| Compound | Symmetry | Functional | Result |
|---|---|---|---|
| ScHfFeIr | #216 | r2SCAN meta-GGA | iridium 5d occupation number per atom 8.0; mean energy of the filled iridium 5d states measured from the Fermi level -3.35 eV |
| ScTa2Ru | #71 | r2SCAN meta-GGA | scandium 3d occupation number per atom 1.8; mean energy of the filled scandium 3d states measured from the Fermi level -1.94 eV; tantalum 5d occupation number per atom 4.0; mean energy of the filled tantalum 5d states measured from the Fermi level -1.94 eV; ruthenium 4d occupation number per atom 7.4; mean energy of the filled ruthenium 4d states measured from the Fermi level -2.52 eV |
| Sc3Sn5 | #70 | r2SCAN meta-GGA | scandium 3d occupation number per atom 1.9; mean energy of the filled scandium 3d states measured from the Fermi level -1.72 eV; tin 5s occupation number per atom 1.4; mean energy of the filled tin 5s states measured from the Fermi level -7.67 eV; tin 5p occupation number per atom 2.9; mean energy of the filled tin 5p states measured from the Fermi level -3.15 eV |
| Fr2SeCl6 | #225 | r²SCAN+rVV10 | selenium 4p occupation number per atom 3.0; chlorine 3p occupation number per atom 5.4; chlorine 3p band centre (filled states only, valence band top at zero) -1.41 eV |
| Mg2RhAu | P4/mmm | r2SCAN meta-GGA | rhodium 4d occupation number per atom 8.9; mean energy of the filled rhodium 4d states measured from the Fermi level -2.10 eV; gold 5d occupation number per atom 9.8; mean energy of the filled gold 5d states measured from the Fermi level -5.22 eV |
| NaBa4Al2B8O18Br3 | #102 | r2SCAN meta-GGA | oxygen 2p occupation number per atom 5.0; oxygen 2p band centre (filled states only, valence band top at zero) -3.98 eV; bromine 4p occupation number per atom 5.7; bromine 4p band centre (filled states only, valence band top at zero) -1.89 eV |
| Sr3ScSb3 | #14 | r²SCAN+rVV10 | scandium 3d occupation number per atom 1.8; scandium 3d band centre (filled states only, valence band top at zero) -1.12 eV; antimony 5s occupation number per atom 1.7; antimony 5s band centre (filled states only, valence band top at zero) -7.99 eV; antimony 5p occupation number per atom 4.7; antimony 5p band centre (filled states only, valence band top at zero) -1.08 eV |
| FrCl4 | #1 | r²SCAN+rVV10 | chlorine 3p occupation number per atom 5.2; chlorine 3p band centre (filled states only, valence band top at zero) -1.86 eV |
| Sc3Pd5In | #193 | r2SCAN meta-GGA | scandium 3d occupation number per atom 1.7; mean energy of the filled scandium 3d states measured from the Fermi level -2.56 eV; palladium 4d occupation number per atom 9.3; mean energy of the filled palladium 4d states measured from the Fermi level -3.32 eV; indium 5s occupation number per atom 1.1; mean energy of the filled indium 5s states measured from the Fermi level -6.17 eV |
| CuGaMo2O8 | #15 | r2SCAN meta-GGA | copper 3d occupation number per atom 9.5; copper 3d band centre (filled states only, valence band top at zero) -1.13 eV; gallium 4s occupation number per atom 0.5; gallium 4s band centre (filled states only, valence band top at zero) -8.23 eV; gallium 4p occupation number per atom 0.7; gallium 4p band centre (filled states only, valence band top at zero) -6.44 eV |
| RbSr2SbCl8 | #10 | r²SCAN+rVV10 | rubidium 4p occupation number per atom 6.0; rubidium 4p band centre (filled states only, valence band top at zero) -8.82 eV; antimony 5s occupation number per atom 2.0; antimony 5s band centre (filled states only, valence band top at zero) -6.99 eV; antimony 5p occupation number per atom 1.9; chlorine 3p occupation number per atom 5.7 |
| Y5Ir4Zn | P4/mmm | r2SCAN meta-GGA | yttrium 4d occupation number per atom 2.2; mean energy of the filled yttrium 4d states measured from the Fermi level -2.72 eV; iridium 5d occupation number per atom 8.1; mean energy of the filled iridium 5d states measured from the Fermi level -2.62 eV; zinc 3d occupation number per atom 9.9; mean energy of the filled zinc 3d states measured from the Fermi level -7.42 eV |
| YHf2N3 | #71 | r2SCAN meta-GGA | yttrium 4d occupation number per atom 1.7; mean energy of the filled yttrium 4d states measured from the Fermi level -4.36 eV; hafnium 5d occupation number per atom 2.3; mean energy of the filled hafnium 5d states measured from the Fermi level -4.55 eV; nitrogen 2p occupation number per atom 4.1; mean energy of the filled nitrogen 2p states measured from the Fermi level -5.18 eV |
| La2Ag3Ga | Pmm2 | r2SCAN meta-GGA | lanthanum 5d occupation number per atom 2.2; mean energy of the filled lanthanum 5d states measured from the Fermi level -2.11 eV; lanthanum 4f occupation number per atom 0.2; mean energy of the filled lanthanum 4f states measured from the Fermi level -1.59 eV; silver 4d occupation number per atom 9.7; mean energy of the filled silver 4d states measured from the Fermi level -5.12 eV |
| Ba6Ti2Nb10Si8O51 | #1 | r2SCAN meta-GGA | silicon 3p occupation number per atom 0.9; silicon 3p band centre (filled states only, valence band top at zero) -4.20 eV; oxygen 2p occupation number per atom 5.0; oxygen 2p band centre (filled states only, valence band top at zero) -2.28 eV |
| LaY5Se6 | #12 | r2SCAN meta-GGA | lanthanum 5d occupation number per atom 2.3; lanthanum 4f occupation number per atom 0.2; mean energy of the filled lanthanum 4f states measured from the Fermi level -2.32 eV; yttrium 4d occupation number per atom 2.2; selenium 4p occupation number per atom 4.6; mean energy of the filled selenium 4p states measured from the Fermi level -5.15 eV |
| Rb2HgAuI6 | #12 | r²SCAN+rVV10 | iodine 5p occupation number per atom 5.5; iodine 5p band centre (filled states only, valence band top at zero) -2.41 eV |
| La2Pt3CuSn4 | #115 | r2SCAN meta-GGA | copper 3d occupation number per atom 9.7; mean energy of the filled copper 3d states measured from the Fermi level -3.03 eV; tin 5s occupation number per atom 1.4; mean energy of the filled tin 5s states measured from the Fermi level -7.90 eV; tin 5p occupation number per atom 2.8; mean energy of the filled tin 5p states measured from the Fermi level -3.27 eV |
| Rh2Au3Zn4 | #164 | r2SCAN meta-GGA | rhodium 4d occupation number per atom 8.8; mean energy of the filled rhodium 4d states measured from the Fermi level -2.10 eV; gold 5d occupation number per atom 9.8; mean energy of the filled gold 5d states measured from the Fermi level -5.10 eV; zinc 3d occupation number per atom 10; mean energy of the filled zinc 3d states measured from the Fermi level -7.58 eV |
| BaInSn2 | #62 | r2SCAN meta-GGA | tin 5s occupation number per atom 1.5; mean energy of the filled tin 5s states measured from the Fermi level -7.49 eV; tin 5p occupation number per atom 2.9; mean energy of the filled tin 5p states measured from the Fermi level -2.83 eV |
| Sc8Ge3Te4Se | R-3m | r2SCAN meta-GGA | scandium 3d occupation number per atom 1.8; mean energy of the filled scandium 3d states measured from the Fermi level -2.65 eV; germanium 4s occupation number per atom 1.5; mean energy of the filled germanium 4s states measured from the Fermi level -8.64 eV; germanium 4p occupation number per atom 3.5; mean energy of the filled germanium 4p states measured from the Fermi level -2.15 eV |
| ReBr3 | R-3m | r²SCAN+rVV10 | rhenium 5d occupation number per atom 5.4; rhenium 5d band centre (filled states only, valence band top at zero) -3.40 eV; bromine 4p occupation number per atom 5.2; bromine 4p band centre (filled states only, valence band top at zero) -2.94 eV |
| Au2SnBi | #160 | r²SCAN+rVV10 | bismuth 6s occupation number per atom 1.9; mean energy of the filled bismuth 6s states measured from the Fermi level -10.97 eV; bismuth 6p occupation number per atom 3.2; mean energy of the filled bismuth 6p states measured from the Fermi level -3.25 eV |
| Cs2SrSnBr6 | #123 | r²SCAN+rVV10 | cesium 5p occupation number per atom 6.0; cesium 5p band centre (filled states only, valence band top at zero) -9.00 eV; tin 5s occupation number per atom 1.9; tin 5s band centre (filled states only, valence band top at zero) -5.89 eV; tin 5p occupation number per atom 1.5; bromine 4p occupation number per atom 5.6 |